1. layered hexagonal (held flat) GaN with Be on 16.7% of the cation sites and Si on 16.7% of the cation sites, stress-free, one quasi-random Ga32Be8Si8N48 cell: r2SCAN meta-GGA (remark: not checked against measurements) energy relative to the wurtzite phase 490.3 meV per formula unit
2. a single W adatom on Cu(111) with Pb in a quarter of its top layer: transition-state theory on PBEsol with r²SCAN+rVV10's prefactor (remark: not checked against measurements; the adatom is metastable, as it's lower once it enters or rearranges the surface; functionals disagree on its spin; the added element's arrangement is assumed; the prefactor is assumed, and may be tenfold off) rate per path of exchange with a surface atom (25 °C) 2.2e-07 s⁻¹, rate per path of exchange with a surface atom (100 °C) 0.0015 s⁻¹, rate per path of exchange with a surface atom (250 °C) 35 s⁻¹, rate per path of exchange with a surface atom (400 °C) 9300 s⁻¹